* MoTe2, sheet, +1.6% uniaxial strain in its plane, at right angles to a shortest lattice vector: DFT-PBEsol lowest optical phonon frequency at Γ (imaginary shown as negative) 117.3 cm-1
* ThAu2 (space group P6/mmm): SevenNet-0 (machine-learned potential) lowest optical phonon frequency at Γ (imaginary shown as negative) 40.29 cm-1
* SrCrO4 (space group I41/amd): MACE-MPA-0 (machine-learned potential) lowest optical phonon frequency at Γ (imaginary shown as negative) 89.11 cm-1
* trigonal tellurium (space group P3₁21, No. 152): PBE+D3(BJ) lowest optical phonon frequency at Γ (imaginary shown as negative) 82.85 cm-1